At the DFT (PBEsol) level, HfTiInC (P6<sub>3</sub>mc) shows a magnetization M of 0.00 Bohr magnetons per atom.
According to a calculation of effective masses (r2SCAN on HSE06+D3's structure, without spin-orbit coupling), Bi2S2ICl (Pmm2) has a mean hole effective mass m<sub>h</sub>* of 0.69 m_e, a DOS effective mass of electrons m<sub>de</sub> of 0.79 m_e, an electron effective mass in the lightest direction of 0.10 m_e, an electron effective mass in the heaviest direction of 1.51 m_e, a splitting between the lowest and next conduction bands at the conduction band minimum of 0.04 eV and a DOS effective mass m<sub>d</sub>* for holes of 1.27 m_e.
According to r2SCAN meta-GGA, magnesium tin nitride (I-42d) has a V/N of 13.9 Å³/atom.
According to optB86b-vdW, TlSnSeCl (Pmmn) has a V/N of 28.4 Å³/atom.
According to r2SCAN meta-GGA, HfTa15O35 (Amm2) has a mass per unit volume of 8.77 g/cc, a ΔE vs. competing phases of 79 meV per atom, an atomisation energy per atom of 7.36 eV/atom and a density of states at the Fermi level of 0.12 per eV per atom.
At the r2SCAN meta-GGA level, Sr<sub>3</sub>SnTe<sub>4</sub> (I4/mmm) shows a theoretical E<sub>g</sub> of 1.21 eV.
According to isotropic Eliashberg theory in r2SCAN, D023 hafnium trialuminide (I4/mmm) has a T<sub>c</sub> obtained from the isotropic Eliashberg equations with the r²SCAN functional of 0.0 K.
According to r2SCAN with spin-orbit coupling, IrSbS (Pca2<sub>1</sub>) has a r²SCAN single-axis weight of the spin polarisation at the bottom of the conduction band of 81 %, a conduction-band-edge spin splitting calculated with r²SCAN of 10 meV, a r2SCAN share of the spin texture along one axis near the VBM of 100 %, a VBM spin splitting (r2SCAN) of 82 meV and an α<sub>R</sub> (CBM, r2SCAN) of 0.24 eV Å.
According to r2SCAN meta-GGA, La<sub>2</sub>MoO<sub>6</sub> (I-42m) has a magnetization M of 0.00 Bohr magnetons per atom.
At the r2SCAN+rVV10 level, radium selenide (Cmcm) shows a magnetization M of 0.00 Bohr magnetons per atom.
According to r2SCAN meta-GGA, Na<sub>5</sub>Li<sub>4</sub>Ta<sub>3</sub>S<sub>12</sub> (Pmn2<sub>1</sub>) has a mass per unit volume of 2.99 g/cc, a ΔE vs. competing phases of 22 meV per atom and an atomisation energy per atom of 4.31 eV/atom.
According to r2SCAN with spin-orbit coupling, TlYSe<sub>2</sub> (R3m) has a VBM spin splitting (r2SCAN) of 0.000 meV, a Rashba spin-orbit coupling strength at the top of the valence band in r2SCAN of 0.04 eV Å, a conduction-band-edge spin splitting calculated with r²SCAN of 9 meV, an α<sub>R</sub> (CBM, r2SCAN) of 0.30 eV Å and a r²SCAN single-axis weight of the spin polarisation at the bottom of the conduction band of 73 %.
At the optB86b-vdW level, SnBrF (Cmcm) shows a mass per unit volume of 4.78 g/cc and a ΔE vs. competing phases of 31 meV per atom.
In the lab, SiC (F-43m) shows a smallest direct gap of 6.0 eV (3C, 298 K) and a density of 3.2 g/cm³ (cubic, 298 K). At the HSE06 hybrid DFT level, 3C-silicon carbide shows a theoretical lowest direct bandgap of 5.72 eV, a mass per unit volume of 3.24 g/cc and a ΔE vs. competing phases of -275 meV per atom.
According to r2SCAN with spin-orbit coupling, BaSrIn<sub>4</sub>P<sub>4</sub> (P-3m1) has a VBM spin splitting (r2SCAN) of 0.000 meV, a Rashba spin-orbit coupling strength at the top of the valence band in r2SCAN of 0.00 eV Å, a conduction-band-edge spin splitting calculated with r²SCAN of 0.000 meV, an α<sub>R</sub> (CBM, r2SCAN) of 0.00 eV Å and a valley splitting energy at the top of the valence band with the r2SCAN meta-GGA of 0.000 meV.
At the HSE06 hybrid DFT level, antifluorite K2PtCl6 (Fm-3m) shows a theoretical E<sub>g</sub> of 3.06 eV.